Calculated properties

Crystal; Method; Remark; Activation barrier from the separately adsorbed reactants [eV]
conversion of adsorbed CH3CH and adsorbed oxygen into adsorbed CH2CH and adsorbed OH on Mo(110); rev-vdW-DF2; this method missed its lab check; 1.30
the reaction CH3C(O)O* + O* → CH2C(O)O* + OH* on Ru(10-11); RPBE//rev-vdW-DF2; -; 1.91